Simulation summary

Task: estimate the B3LYP result for wurtzite aluminum phosphide (space group P6$_{3}$mc, no. 186).
Answer: theoretical widest gap near the Fermi level 3.461 eV and theoretical gap between filled and empty levels 3.461 eV
Experimentally, AlP (F-43m) has a band gap of 2.45 eV (300 K).

Q: What does r2SCAN+D3(BJ) give for a 2D sheet of Janus SSeSn (1 layer)?
A: The cleavage energy is 0.3 J/m².